Al3Hf2Ni in R-3m, rhombohedral, (02-21) surface; r²SCAN (remark: on (02−21), with the saddle 1.81 eV below the gas); Ea(CO(g) dissociative adsorption, r2SCAN): 0.00 eV